Simulation summary

At the DD-PBE0 on HSE06 geometries level, Y on the Hf site complexed with La on the Hf site in hafnium oxide (HfO2) (#29) (charge -1, spin 1/2, about C1 symmetry, nucleus: Hf with 7 O at 2.04 to 2.23 Å, 3.02 Å from the atom with the most spin) (remark: this charge is never the stable one; the electron may be partly the host's own) shows a Voronoi atomic spin population ρ of -0.005 electrons.